{"formula": "LuScGe2O7", "sg": "C2", "xc": "MACE-MPA-0+D3(BJ) (machine-learned potential)", "formation energy per atom [eV/atom]": -2.83}